Formula; Space group; Case; Method; Remark; Anisotropic ¹⁸⁷Re hyperfine constant b (A∥ = a + 2b) [MHz]
4H-silicon carbide; -; Re incorporated on the Si sublattice, 4H polytype, charge +2, spin 1/2, on the quasi-cubic site of Si, about C1 symmetry, nucleus: Re with 4 C at 1.94 to 1.95 Å, part of the defect and with the most spin; r2SCAN on HSE06 geometries; "transition-metal guests' couplings missed their lab check; the orbital term is left out, and may be large"; -135
alpha-alumina; R-3c; Re incorporated on the Al sublattice, charge +2, spin 1, about C1 symmetry, nucleus: Re with 6 O at 1.88 to 2.00 Å, part of the defect and with the most spin; PBEsol on HSE06 geometries; "transition-metal guests' couplings missed their lab check; the orbital term is left out, and may be large"; 103